[rev-vdW-DF2] a bilayer of HfSSe (S-Hf-Se from the bottom) on GaSe in AbbA CbA stacking, sites lettered from the bottom, anions in capitals, strained to a common lattice (remark: not checked against measurements; sensitive to the choice of valence shells): stacking energy relative to AbbA BaC = -13.40 meV per unit cell, vdW gap d_vdW (atomic plane to atomic plane) = 3.079 Å
[DFT (LDA)] B3-type AlN with cation-site occupancies of 16.7% Be and 16.7% Si, fully relaxed, single Al32Be8Si8N48 SQS (remark: not checked against measurements): energy relative to the wurtzite-type (B4) structure = 8.3 meV per formula unit
[r2SCAN+rVV10] Zn/β-Si3N4(0001) (single adatom, clean surface), unreacted on the surface (remark: this method missed its lab check; the intact adatom is only metastable; the surface is metastable, as it has a lower form): atomic binding energy to the surface, referenced to the atom in vacuum (positive if bound) = 1.89 eV
[DFT (r2SCAN)] Ru (ruthenium) (space group P6_3/mmc), (0001) cleavage through a layer of substitutional Al on Ru sites, 1 Al per 2 primitive in-plane unit cells (planar density 7.9 × 10¹⁴ cm⁻²), electrically neutral cell, fracture plane between layers initially 2.13 Å apart (remark: r2SCAN probably overstates the clean faces' magnetism): rigid decohesion energy at an opening of 2.2 Å = 4.380 J/m^2, rigid separation energy in the large-separation limit = 4.790 J/m^2